crystal; symmetry; system; theory; remark; result
polar orthorhombic hafnium oxide; Pca2₁, #29; substitutional Al on the Hf site (AlHf), charge +1, spin 1, about C1 symmetry, nucleus: O with 1 Al at 1.94 Å and 3 Hf at 2.14 to 2.39 Å, 2.68 Å from the atom with the most spin; PBEsol on HSE06 geometries; "a lower, rearranged state exists; the electron may be partly the host's own; the sign means little, as η is near 1"; eQV_zz/h at the ¹⁷O nucleus -1.02 MHz
α-quartz silica; P3₂21, #154; substitutional Au on the Si site (AuSi), charge 0, spin 1/2, about C1 symmetry, nucleus: O with 2 Si at 1.61 to 1.63 Å, 2.46 Å from the atom with the most spin; r2SCAN on HSE06 geometries; -; "eQV_zz/h at the ¹⁷O nucleus -4.50 MHz; Voronoi spin population of the atom 0.043 electrons"